Calculated properties

Formula; System; Method; Remark; Vertical ionization energy [eV]; Adiabatic ionization energy [eV]
gaseous TiCl(NH2); name: amidochlorotitanium; CCSD(T)//ωB97X-D3(BJ); not checked against measurements; 7.39; 7.17